Simulation summary

At the r2SCAN level, neutral O at an interstitial site in ordered Hf0.25Ti0.75N (C2/m) (32-atom supercell, elemental reference states) (remark: doubtful: it includes the strain energy of another functional's geometry) shows a formation energy of 1.35 eV.
According to r2SCAN, a neutral vacant Zn site in ordered Cd0.5Zn0.5Te (P3m1) (36-atom supercell, elemental reference states) has a formation energy of 2.56 eV.